{"formula": "Y3AlS6", "sg": "Cmc21", "xc": "HSE06", "calculated smallest direct gap [eV]": 3.22, "calculated electronic band gap Eg with SOC included [eV]": 3.21}
{"formula": "Cu2HgSiSeS3", "sg": "Cm", "xc": "HSE06", "calculated smallest direct gap [eV]": 1.46, "calculated density [g/cm^3]": 5.43, "energy relative to the most stable decomposition products [meV atom⁻¹]": 19}